Calculated properties

PET-MAD-S 1.6 (machine-learned potential) predicts that zircon-type ScAsO4 has a bulk modulus of 154 GPa.

SevenNet-0 (machine-learned potential) predicts that Ca2CoTeO6 (P21/c) has a bulk modulus of 125 GPa.

SevenNet-l3i5 (machine-learned potential) gives Sc4Ir2CuAgAl8 (#8) a bulk modulus of 104 GPa.

SevenNet-l3i5 (machine-learned potential) gives Sr4AgAu3Bi4 (#215) a bulk modulus of 45 GPa.

PBEsol gives Ga3NAsSb (Imm2) a bulk modulus of 79 GPa.

BEEF-vdW gives rock-salt SnTe a bulk modulus of 37 GPa. As measured, it has a bulk modulus of 43.5 GPa (cubic, 300 K).

PBEsol predicts that Rb2CuAuCl6 (I4/mmm) has a bulk modulus of 19 GPa.

PBEsol gives CoNi2Cu2 (#164) a bulk modulus of 203 GPa.

PET-OMat-S (machine-learned potential) gives Ti2Fe3As2 (#160) a bulk modulus of 180 GPa.

SevenNet-0 (machine-learned potential) predicts that BiAlB2O6 (#5) has a bulk modulus of 26 GPa.

PET-OMat-S (machine-learned potential) gives Fe7GaAl4 (#164) a bulk modulus of 119 GPa.

MACE-MPA-0+D3(BJ) (machine-learned potential) predicts that Li2SeO4 (P4122) has a bulk modulus of 87 GPa.

PBEsol predicts that Ta3MoW2Al2 (#107) has a bulk modulus of 212 GPa.

MACE-MPA-0 (machine-learned potential) predicts that TaNbRu (#42) has a bulk modulus of 248 GPa.

HSE06 predicts that HfTiInAl (#139) has a bulk modulus of 110 GPa.

PBEsol predicts that In2HfO5 (#63) has a bulk modulus of 158 GPa.

EAM (force field) gives Pt5PdCo5Ni (#8) a bulk modulus of 228 GPa.

SevenNet-0 (machine-learned potential) gives Hf3Co2Ga4 (#174) (remark: doubtful: it relaxed to a cell whose proportions differ from the given one's by over 8%) a bulk modulus of 121 GPa.

PBEsol gives TaNb2W2Mo (#65) a bulk modulus of 248 GPa.

SevenNet-l3i5+D3(BJ) (machine-learned potential) predicts that Sr2CN2F2 (#164) has a bulk modulus of 54 GPa.

PBEsol predicts that LaAgSeTe (#14) has a bulk modulus of 58 GPa.

PBEsol gives SrCoRuGe2 (I-4m2) a bulk modulus of 91 GPa.

MACE-MPA-0 (machine-learned potential) predicts that Mn6InGa3Al2 (#8) (remark: doubtful: it relaxed to a cell whose proportions differ from the given one's by over 8%) has a bulk modulus of 122 GPa.

PET-OMAD-S (machine-learned potential) predicts that TaNb2Ge6 (#21) has a bulk modulus of 150 GPa.

HSE06+D3 gives NbCl3Br (#12) a bulk modulus of 13 GPa.

EAM (force field) gives PtAu5Cu6 (#71) a bulk modulus of 128 GPa.

PBEsol predicts that TiNb3Ni4 (#107) has a bulk modulus of 199 GPa.

PBEsol gives V4Fe4Ir5 (#87) a bulk modulus of 297 GPa.

PET-OMat-S (machine-learned potential) gives La2Ni2Sn (#127) a bulk modulus of 67 GPa.

PBEsol gives BaSrAg2Zn2 (P-3m1) a bulk modulus of 38 GPa.

PBEsol gives CuAgGa2Se4 (#82) a bulk modulus of 65 GPa.

PET-OMAD-S (machine-learned potential) predicts that YAuCuSi2 (#119) has a bulk modulus of 121 GPa.